First-principles data

| formula | symmetry | system | theory | remark | surface energy per unit area [J m-2] |
|---|---|---|---|---|---|
| In2AsSb | Pmn21 | (100) surface, 4.5 Å film | MACE-MPA-0 (machine-learned potential) | - | 0.4 |
| cesium chromium trichloride | C2/m, no. 12 | (010) surface plane, 14.2 Å thick layer | MACE-MPA-0 (machine-learned potential) | not the ground state | 0.2 |
| InGaNAs | P3m1, no. 156 | (11-20) surface plane, 3.8 Å thick layer | DFT (PBEsol) | - | 0.5 |
| aluminum diboride | P6/mmm, no. 191 | (11-20) surface plane, 7.5 Å thick layer | DFT (PBEsol) | - | 2.3 |
| NiSb2 | Pnnm | (010) surface, 6.3 Å film | PET-OMat-S (machine-learned potential) | - | 0.7 |
| TiVO4 | P-421m, no. 113 | (100) surface plane, 6.8 Å thick layer | PET-OMat-S (machine-learned potential) | - | 0.7 |
| copper chromium disulfide | R3m, no. 160 | (11-20) surface plane, 6.9 Å thick layer | DFT (PBE) | doubtful: it includes the strain energy of another functional's geometry | 0.7 |
| RuPdGe2 | P21 | (100) surface, 4.9 Å film | PET-OMat-S (machine-learned potential) | - | 0.9 |